At the PET-MAD-S 1.6 (machine-learned potential) level, SrMgNI (P3̄m1, #164) shows a formation energy from the elements of -1.03 eV atom⁻¹. At the SCAN level, NaInSnO4 (I-4) (remark: doubtful: it includes the strain energy of another functional's geometry) shows a formation energy from the elements of -1.63 eV atom⁻¹.